First-principles data

## In1 Pb1 in No. 221, on the lattice of LiPb
r2SCAN results
density of electronic states g(E) within roughly 0.2 eV on either side of the Fermi level: 0.420 states/eV per atom
⟨v$_{F}$⟩: 15.07 10⁵ m/s
elastic constant C$_{11}$: 117.4 GPa
elastic constant C$_{12}$: 142.3 GPa
elastic constant C$_{44}$: 44.56 GPa

## EuGe2-type barium disilicide
WC results
density of electronic states g(E) within roughly 0.2 eV on either side of the Fermi level: 0.369 states/eV per atom

## Cu1 Ni1 Ti2 in No. 11
PBE results
density of electronic states g(E) within roughly 0.2 eV on either side of the Fermi level: 0.668 states/eV per atom

## Ag3 Ta1 in No. 221
LDA results
density of electronic states g(E) within roughly 0.2 eV on either side of the Fermi level: 1.888 states/eV per atom

## VWSe4 in Cmmm, on the lattice of NbWSe4
PBE results
density of electronic states g(E) within roughly 0.2 eV on either side of the Fermi level: 0.845 states/eV per atom
spin polarisation in the vicinity of the Fermi level: 12.16 %
largest local magnetic moment (spin contribution): 0.797 Bohr magnetons

## Co3PdB2 in Fmm2, +3% uniaxial strain along [001]
LDA results
density of electronic states g(E) within roughly 0.2 eV on either side of the Fermi level: 1.212 states/eV per atom
spin polarisation in the vicinity of the Fermi level: -50.05 %
largest local magnetic moment (spin contribution): 0.807 Bohr magnetons

## Ni2 Se1 Te1 in No. 187
PBEsol results
density of electronic states g(E) within roughly 0.2 eV on either side of the Fermi level: 0.601 states/eV per atom
⟨v$_{F}$⟩: 4.451 10⁵ m/s

## N4 Nb2 W1 Zr1 in No. 8
PBE results
density of electronic states g(E) within roughly 0.2 eV on either side of the Fermi level: 0.280 states/eV per atom

## C15 ZrV2 in Fd-3m, -3.6% biaxial strain in the (001) plane
r2SCAN results
density of electronic states g(E) within roughly 0.2 eV on either side of the Fermi level: 1.813 states/eV per atom
strain energy per atom: 5.855 meV/atom
average in-plane stress (σ$_{xx}$ + σ$_{yy}$)/2 (tensile > 0): -3.637 GPa

## Al1 Ba1 Ge1 in No. 187
r2SCAN results
density of electronic states g(E) within roughly 0.2 eV on either side of the Fermi level: 0.479 states/eV per atom
⟨v$_{F}$⟩: 4.865 10⁵ m/s

## Hf1 S3 Se1 V1, freestanding sheet, on the lattice of HfSnS3Se
LDA results
density of electronic states g(E) within roughly 0.2 eV on either side of the Fermi level: 0.506 states/eV per atom
spin polarisation in the vicinity of the Fermi level: 99.85 %
largest local magnetic moment (spin contribution): 1.028 Bohr magnetons

## BeAu in Pm-3m
PBE results
density of electronic states g(E) within roughly 0.2 eV on either side of the Fermi level: 0.241 states/eV per atom
⟨v$_{F}$⟩: 12.69 10⁵ m/s